Simulation summary

SCAN predicts that Ca2TeSe (P4/mmm) has a CaSe–CaTe mixing energy (Fm-3m endmembers as reference) of 48.42 meV per atom.